DFT results

ωB97M-V//ωB97X-D3(BJ) predicts that the gas-phase dissociative ionization e⁻ + Hf(OMe)4(NHMe2) → Hf(OMe)4 + HNMe2⁺ + 2 e⁻ (remark: not checked against measurements) has a thermochemical threshold energy at 0 K of 8.98 eV.

r²SCAN on r²SCAN+rVV10 geometries predicts that an O atom (bonded to H and C; donating an H bond to O) of intact adsorbed acetic acid on clean a-InGaZnO<sub>4</sub> slab (coverage 0.86 × 10¹⁴ cm⁻²) (remark: one small patch, and a learned potential made the glass; at best metastable, as a reacted form is lower) has a Bader charge of O (ground state) of -1.24 e, a Bader charge of O (with the core hole, counting its charge) of -0.71 e and an adsorbate's gain of Bader electrons with the core hole (which overstates the charge transfer) of 0.19.

LC-ωPBE-D3(BJ)/SMD//B3LYP-D4 gives nucleophilic cleavage of the Si–O bond in Si(OH)<sub>2</sub>F-OH by aqueous F⁻ (1 M etchant, 3 more waters treated explicitly, associative channel) (remark: this method missed its lab check) a Gibbs energy barrier at 25 °C (largest rise from the reactants or any minimum reached first) of 83.5 kJ/mol and a log10 of the Eyring rate per bond in s⁻¹ (25 °C, 1 mol/L of etchant) of -1.8.

r²SCAN+rVV10 gives the reaction Al (adatom) + Ge (top layer) → Al (top layer) + Ge (adatom) (an adatom's exchange into the top layer) on clean Ge-terminated Si(001)-(2×1) (2.36 nm² simulation cell) a zero-point correction to the activation barrier of -0.02 eV and a zero-point correction to the reaction energy of 0.00 eV.

harmonic transition-state theory on optB88-vdW//rev-vdW-DF2 predicts that splitting of chemisorbed SiH<sub>2</sub>N(CH<sub>3</sub>)<sub>2</sub> into adsorbed SiHN(CH<sub>3</sub>)<sub>2</sub> and a hydrogen adatom on Si-terminated NbSi<sub>2</sub>(10-12) (remark: the same calculation in rev-vdW-DF2 missed its lab check on barriers) has a log10 of the forward rate constant in s⁻¹ (200 °C) of 9.0, a log10 of the forward rate constant in s⁻¹ (300 °C) of 9.7, a log10 of the forward rate constant in s⁻¹ (400 °C) of 10.2 and a log10 of the backward rate constant in s⁻¹ (300 °C, per site at unit coverages) of 9.0.

hybrid DFT (HSE06) predicts that the complex formed by O-site N and O-site C (N<sub>O</sub>–C<sub>O</sub>) in m-hafnium(IV) oxide (charge +2, spin 1/2, on the O site with 3 Hf at a mean 2.08 Å and the O site with 3 Hf at a mean 2.08 Å, about C1 symmetry, nucleus: O with 4 Hf at 2.07 to 2.31 Å, 4.05 Å from the atom with the most spin) has a principal ¹⁷O hyperfine value (smallest in size) of -4.38 MHz, a principal ¹⁷O hyperfine value (middle in size) of -4.47 MHz, a principal ¹⁷O hyperfine value (largest in size) of -11.7 MHz and a core-polarization part of the isotropic ¹⁷O hyperfine coupling of 1.70 MHz.

ωB97M-V/C-PCM//B3LYP-D4 with no outer waters and a literature proton hydration energy predicts that the aqueous equilibrium [Mn(OH)(H2O)5]⁺ ⇌ [Mn(OH)2(H2O)3] + H2O + H⁺ (remark: the same calculation in ωB97M-V/SMD missed its lab check) has a pKa at 25 °C of 11.4.

rev-vdW-DF2 gives atomic B on the Ru/Si-terminated CsCl-type RuSi(110) surface (most favorable site, 1.4 B atoms nm⁻²) a largest displacement of a host atom of 0.53 Å and a strain energy of the host lattice of 0.87 eV.

rev-vdW-DF2//r²SCAN+rVV10 gives pentakis(dimethylamido)tantalum adsorbed on Cu2O(100) with 5.6 bridging OH per nm² (a model of copper's native oxide) (1.43 nm² cell) (remark: not checked against measurements) a molecular adsorption energy (negative if bound) of -0.85 eV.

transition-state theory on ωB97M-V//r²SCAN+rVV10 predicts that MoO2Cl2 adsorbed on a full inhibitor layer of (dimethylamino)trimethylsilane (bound by SiMe3(NMe2) + H* → SiC3H9* + C2H7N; 3.4 per nm²) on amorphous TiO<sub>2</sub> with 4.1 OH per 100 Å² of surface (1.46 nm² surface unit cell, gas-phase pressure of 10 Pa) (remark: not checked against measurements; one patch of a glass that a learned potential made; with estimated vibrations) has a log10 of the equilibrium fractional coverage by the intact molecule, ignoring reactions (400 °C) of -9.7.

transition-state theory on PBEsol predicts that a single ruthenium adatom at a close-packed step of Rh(100) (remark: the same calculation in r2SCAN+rVV10 missed its lab check on barriers; functionals disagree on its spin) has a rate per path of hopping on the terrace (25 °C) of 8.3e-08 s⁻¹, a rate per path of hopping on the terrace (100 °C) of 0.00070 s⁻¹, a rate per path of hopping on the terrace (250 °C) of 21 s⁻¹ and a rate per path of hopping on the terrace (400 °C) of 6400 s⁻¹.

rev-vdW-DF2 predicts that the reaction Ta(CH3O)5(g) + Si2H6(g) → TaSi2(s) + 5 CO(g) + 21/2 H2(g) (remark: this method missed its lab check, putting depositions too far uphill) has an electronic reaction energy of 9.85 eV, a reaction free energy with each gas at 1 bar (200 °C) of -0.15 eV, a reaction free energy with each gas at 1 bar (300 °C) of -1.82 eV and a reaction free energy with each gas at 1 bar (400 °C) of -3.51 eV.